First-principles data

Fr2CuF5 (francium copper fluoride) (#123); PBEsol+SOC; calculated band gap 0.00 eV
K2YCoO4 (potassium yttrium cobalt oxide) (#6); HSE06; calculated band gap 3.56 eV
CrBr2Cl (#1); GAM; calculated band gap 1.15 eV
BaSr2CoSi2O8 (#164); PBEsol; calculated band gap 0.00 eV